Calculated properties

cubic perovskite SrNbO3 (Pm-3m), temperature: 1600 | PET-MAD corrected by r2SCAN, by classical dynamics at 300 K | linear thermal expansion coefficient at room temperature from molecular dynamics with a DFT-corrected potential: 10.4 10⁻⁶/K
Nb32CrBa3O56 (Pm, #6) | r²SCAN | V/N: 12.5 A^3/atom
Al3Ga5PdO14 (R3, #146) | r²SCAN | shear elastic modulus: 100 GPa | E-modulus: 252 GPa
ZnV (Cmme, #67) | r²SCAN | enthalpy of formation: -0.07 eV atom⁻¹
AuW2Ti (P4/nmm, #129) | r²SCAN | net magnetization: 0.00 Bohr magnetons per atom
CaBaRbH3S (P4/nmm, #129) | r²SCAN | enthalpy of formation: -1.04 eV atom⁻¹
L21 TiFe2Si, (1 1 0) face, treated as non-magnetic | r²SCAN | γ_surf: 3.03 J m-2
NiPSe (Pbcn, #60) | r2SCAN+rVV10 | enthalpy of formation: -0.35 eV atom⁻¹
CuIr (R-3m, #166) | r²SCAN | density: 16.20 g/cm^3 | energy above the lowest-energy combination of other phases: 88 meV per atom | crystal binding energy relative to isolated atoms: 5.42 eV atom⁻¹ | Fermi-level density of states: 1.02 per eV per atom
Rh2Os3NiTa2 (P-4m2, #115) | r²SCAN | density: 17.36 g/cm^3 | crystal binding energy relative to isolated atoms: 7.32 eV atom⁻¹ | Fermi-level density of states: 0.726 per eV per atom
AlGaAc2O6 (P4/mmm, #123) | r²SCAN | calculated E_gap: 4.58 eV
Nb2ZrC2 (C2/m, #12) | r²SCAN | bulk modulus B0: 200 GPa
WNaS4 (P1, #1) | r2SCAN+rVV10 | net magnetization: 0.00 Bohr magnetons per atom
ZnMgK2As2 (P-4m2, #115) | HSE06+D3 | enthalpy of formation: -0.71 eV atom⁻¹
InBO3 (R3, #146) | G0W0@r2SCAN (with r2SCAN's spin-orbit coupling added) | calculated direct QP gap (G₀W₀+SOC): 5.14 eV | calculated direct QP gap minus fundamental QP gap (G_0W_0, SOC included): 0.34 eV
Hf2ZnN3 (R3m, #160) | r²SCAN | net magnetization: 0.00 Bohr magnetons per atom
YVO3 (Pnma) | r2SCAN+U | enthalpy of formation: -3.29 eV atom⁻¹
Zr9Hg4N6 (R-3m, #166) | r²SCAN | net magnetization: 0.00 Bohr magnetons per atom
Ti8RhGa7O28 (P1, #1) | HSE06 | V/N: 12.7 A^3/atom
VCaNaO4 (Cmcm, #63) | HSE06 | calculated direct gap Eg^dir: 5.34 eV
Al2Ca2O5 (Pmna, #53), (1 1 1) face | r²SCAN (remark: perhaps lowered by a distortion) | γ_surf: 0.73 J m-2
W4Ta3C3 (P4/nmm, #129) | r²SCAN | net magnetization: 0.00 Bohr magnetons per atom
W6PoSe6S5 (P31m, #157) | r²SCAN | electronic dielectric permittivity εel (r2SCAN meta-GGA): 11.60
Ga3CuLa2 (P-6m2, #187) | r²SCAN | enthalpy of formation: -0.64 eV atom⁻¹
Ta4Sn5O15 (P-3m1, #164) | r²SCAN | density: 7.04 g/cm^3 | energy above the lowest-energy combination of other phases: 128 meV per atom | crystal binding energy relative to isolated atoms: 6.06 eV atom⁻¹
GaMn (Pnma, #62) | r²SCAN | density: 7.19 g/cm^3 | energy above the lowest-energy combination of other phases: 57 meV per atom | crystal binding energy relative to isolated atoms: 3.21 eV atom⁻¹ | Fermi-level density of states: 0.39 per eV per atom
rhombohedral NbKO3 | HSEsol | net magnetization: 0.00 Bohr magnetons per atom
inverse spinel SnMg2O4 (Imma, #74) | r²SCAN | net magnetization: 0.00 Bohr magnetons per atom
Tl4Y7UCl28 (P1), gap: HSE06, wavelength: 589, thickness: 500 | r2SCAN+rVV10 with independent particles and HSE06's gap | optical absorption coefficient α at 589 nm: 0.00 per μm | maximum theoretical power conversion efficiency (PCE) of a solar absorber layer 500 nm thick: 7.6 % | IPA optical dielectric constant: 3.46
AlCuO2 (P41212, #92) | the study of doping limits (r2SCAN, against HSE06's band edges) | n-type doping limit (E_CBM − EF): 1.81 eV | p-type Fermi level limit above Ev: -0.07 eV
Cu2SrSiSe4 (P21212, #18) | r2SCANh | net magnetization: 0.00 Bohr magnetons per atom
RuCa2H6 (Fm-3m, #225), (1 1 1) face | r2SCAN+rVV10 | γ_surf: 0.73 J m-2